DFT results

- TiTaW2 (Imm2), (010) facet, 4.5 Å thick: r2SCAN+rVV10 electronic density of states near the Fermi level (within about 0.2 eV) 1.272 states/eV per atom
- BaGa3 (P63/mmc), (10-11) facet, 7.3 Å thick: PBEsol electronic density of states near the Fermi level (within about 0.2 eV) 0.660 states/eV per atom
- BaSrCuGe (R3m), (11-20) surface, 10.8 Å film: PBEsol electronic density of states near the Fermi level (within about 0.2 eV) 0.682 states/eV per atom
- Ba3Mg2 (P4/mmm), (101) facet, 16.8 Å thick: PBEsol electronic density of states near the Fermi level (within about 0.2 eV) 1.230 states/eV per atom
- Ni5CuAl4 (P4/mmm), (110) facet, 4.1 Å thick: r²SCAN electronic density of states near the Fermi level (within about 0.2 eV) 0.589 states/eV per atom
- LaRuIn4 (Pmma), (001) facet, 22.2 Å thick: r²SCAN electronic density of states near the Fermi level (within about 0.2 eV) 0.485 states/eV per atom
- Ti2NbC2N (I4mm), (110) surface, 13.0 Å film: r2SCAN+rVV10 electronic density of states near the Fermi level (within about 0.2 eV) 0.350 states/eV per atom
- Ti3Ge2 (P4/mbm), (100) facet, 13.5 Å thick: WC electronic density of states near the Fermi level (within about 0.2 eV) 1.065 states/eV per atom